First-principles data

Formula  Symmetry  Theory  Volume [Å³/atom]
CoCr₂Sc  #216  DFT (r2SCAN)  14.9